alpha-Ti in P63/mmc by r²SCAN (remark: doubtful) -> ⟨vF⟩ 2.949 10⁵ m/s
face-centered cubic La by GGA-PBE -> ⟨vF⟩ 4.091 10⁵ m/s, Voigt–Reuss–Hill shear modulus 14.53 GPa, polycrystalline Young's modulus (Hill) 36.52 GPa, energy with respect to the hexagonal close-packed structure -18.91 meV/atom, Poisson's ratio (Voigt–Reuss–Hill average) 0.256, longitudinal wave velocity of the polycrystalline aggregate 2.660 km s⁻¹ [experiment: Poisson's ratio = 0.28 (fcc, polycrystal, derived from measured elastic moduli); La (P63/mmc): longitudinal speed of sound = 2.8 km/s; La (dhcp, P63/mmc): Young's modulus = 38 GPa; La (α, P63/mmc): shear modulus = 14.3 GPa (298 K)]
trigonal AuGaSe2 in P3m1, at 3 GPa by r²SCAN (remark: doubtful) -> ⟨vF⟩ 3.193 10⁵ m/s
NiCu in I41/amd by GGA-PBE -> ⟨vF⟩ 2.013 10⁵ m/s, Drude ħω_p (rms average over x, y and z) 3.707 eV, intraband plasma frequency ωp (E ∥ ab) 3.886 eV, ωp ∥ c 3.318 eV, orientationally averaged ρλ figure of merit 12.60 10⁻¹⁶ Ω m², (ρλ)_ab 12.52 10⁻¹⁶ Ω m²
rhombohedral Cd2SSe in R-3m by LDA -> ⟨vF⟩ 3.723 10⁵ m/s
tetragonal TlInBi2 in P4/mmm by GGA-PBE (remark: doubtful) -> ⟨vF⟩ 6.088 10⁵ m/s
Bi2CuSn in Pm, on the lattice of In2CuSn by r²SCAN (remark: doubtful) -> ⟨vF⟩ 9.371 10⁵ m/s
cubic IrMnCoSi in F-43m by LDA (VWN) -> ⟨vF⟩ 4.619 10⁵ m/s, maximum site-projected spin moment 3.164 Bohr magnetons